Formula & Symmetry & Method & Result \\
\hline
BaCd2Ge2 & I4/mmm & r²SCAN & rms displacement along one axis at 0 K (Ba) 0.041 Å; rms displacement along one axis at 0 K (Cd) 0.045 Å; rms displacement along one axis at 0 K (Ge) 0.046 Å \\
Nb2FeNiSn2 & I-42d, no. 122 & r²SCAN & rms displacement along one axis at 0 K (Nb) 0.033 Å; rms displacement along one axis at 0 K (Fe) 0.037 Å; rms displacement along one axis at 0 K (Ni) 0.038 Å; rms displacement along one axis at 0 K (Sn) 0.032 Å \\
CaFe2As2 & I4/mmm, no. 139 & r²SCAN & rms displacement along one axis at 0 K (Ca) 0.060 Å; rms displacement along one axis at 0 K (Fe) 0.046 Å; rms displacement along one axis at 0 K (As) 0.044 Å \\
ordered Ba0.5Ca0.5O & Pnma, no. 62 & r²SCAN & rms displacement along one axis at 0 K (Ba) 0.037 Å; rms displacement along one axis at 0 K (Ca) 0.045 Å; rms displacement along one axis at 0 K (O) 0.064 Å \\
NaSrBO3 & P2_1/c, no. 14 & r²SCAN & rms displacement along one axis at 0 K (Na) 0.060 Å; rms displacement along one axis at 0 K (Sr) 0.041 Å; rms displacement along one axis at 0 K (B) 0.053 Å; rms displacement along one axis at 0 K (O) 0.063 Å \\
Sr2MgPtO6 & R-3, no. 148 & r²SCAN & rms displacement along one axis at 0 K (Sr) 0.042 Å; rms displacement along one axis at 0 K (Mg) 0.048 Å; rms displacement along one axis at 0 K (Pt) 0.026 Å; rms displacement along one axis at 0 K (O) 0.061 Å \\
CaHfV2O8 & I-4m2, no. 119 & r²SCAN & rms displacement along one axis at 0 K (Ca) 0.044 Å; rms displacement along one axis at 0 K (Hf) 0.029 Å; rms displacement along one axis at 0 K (V) 0.036 Å; rms displacement along one axis at 0 K (O) 0.060 Å \\
BaSi(PO4)2 & C2/m, no. 12 & r²SCAN & rms displacement along one axis at 0 K (Ba) 0.038 Å; rms displacement along one axis at 0 K (Si) 0.040 Å; rms displacement along one axis at 0 K (P) 0.037 Å; rms displacement along one axis at 0 K (O) 0.055 Å \\
BaEr2Se4 & Pnma, no. 62 & r²SCAN+rVV10 & rms displacement along one axis at 0 K (Ba) 0.039 Å; rms displacement along one axis at 0 K (Er) 0.035 Å; rms displacement along one axis at 0 K (Se) 0.042 Å \\
TiBr2 & P-3m1, no. 164 & r²SCAN+U+rVV10 & rms displacement along one axis at 0 K (Ti) 0.051 Å; rms displacement along one axis at 0 K (Br) 0.048 Å \\
Ag2TiSnS4 & Pmn2_1, no. 31 & r²SCAN & rms displacement along one axis at 0 K (Ag) 0.059 Å; rms displacement along one axis at 0 K (Ti) 0.049 Å; rms displacement along one axis at 0 K (Sn) 0.053 Å; rms displacement along one axis at 0 K (S) 0.062 Å \\
Fe2O2(TeO3) & P2_1/c, no. 14 & r²SCAN+U & rms displacement along one axis at 0 K (Fe) 0.039 Å; rms displacement along one axis at 0 K (Te) 0.033 Å; rms displacement along one axis at 0 K (O) 0.056 Å \\
BiAlS3 & P21/c & r²SCAN+rVV10 & rms displacement along one axis at 0 K (Bi) 0.037 Å; rms displacement along one axis at 0 K (Al) 0.054 Å; rms displacement along one axis at 0 K (S) 0.054 Å \\
Mn2Pd3O8 & C2/m, no. 12 & r²SCAN+U & rms displacement along one axis at 0 K (Mn) 0.044 Å; rms displacement along one axis at 0 K (Pd) 0.030 Å; rms displacement along one axis at 0 K (O) 0.054 Å \\
Ho2OSeF2 & P63/m & r²SCAN & rms displacement along one axis at 0 K (Ho) 0.030 Å; rms displacement along one axis at 0 K (O) 0.052 Å; rms displacement along one axis at 0 K (Se) 0.039 Å; rms displacement along one axis at 0 K (F) 0.058 Å \\
ScPtP & Pnma, no. 62 & r²SCAN & rms displacement along one axis at 0 K (Sc) 0.043 Å; rms displacement along one axis at 0 K (Pt) 0.034 Å; rms displacement along one axis at 0 K (P) 0.046 Å \\
La3Cu3Sb4 & I-43d, no. 220 & r²SCAN & rms displacement along one axis at 0 K (La) 0.036 Å; rms displacement along one axis at 0 K (Cu) 0.047 Å; rms displacement along one axis at 0 K (Sb) 0.036 Å \\
Co5AlO8 & R-3m, no. 166 & r²SCAN+U & rms displacement along one axis at 0 K (Co) 0.035 Å; rms displacement along one axis at 0 K (Al) 0.042 Å; rms displacement along one axis at 0 K (O) 0.048 Å \\
LaZnInS3 & Pnma, no. 62 & r²SCAN & rms displacement along one axis at 0 K (La) 0.038 Å; rms displacement along one axis at 0 K (Zn) 0.050 Å; rms displacement along one axis at 0 K (In) 0.056 Å; rms displacement along one axis at 0 K (S) 0.055 Å \\
Co3Sn2S2 & R-3m & r²SCAN & rms displacement along one axis at 0 K (Co) 0.042 Å; rms displacement along one axis at 0 K (Sn) 0.037 Å; rms displacement along one axis at 0 K (S) 0.044 Å \\
BaGaAlTe4 & P4/nbm, no. 125 & r²SCAN+rVV10 & rms displacement along one axis at 0 K (Ba) 0.044 Å; rms displacement along one axis at 0 K (Ga) 0.046 Å; rms displacement along one axis at 0 K (Al) 0.055 Å; rms displacement along one axis at 0 K (Te) 0.042 Å \\
Nb5Si3 & I4/mcm, no. 140 & r²SCAN & rms displacement along one axis at 0 K (Nb) 0.033 Å; rms displacement along one axis at 0 K (Si) 0.046 Å \\
ordered Sc2Se0.5S2.5 & C2/m, no. 12 & r²SCAN & rms displacement along one axis at 0 K (Sc) 0.048 Å; rms displacement along one axis at 0 K (Se) 0.040 Å; rms displacement along one axis at 0 K (S) 0.053 Å \\
In2TeO6 & P321, no. 150 & r²SCAN & rms displacement along one axis at 0 K (In) 0.033 Å; rms displacement along one axis at 0 K (Te) 0.028 Å; rms displacement along one axis at 0 K (O) 0.054 Å \\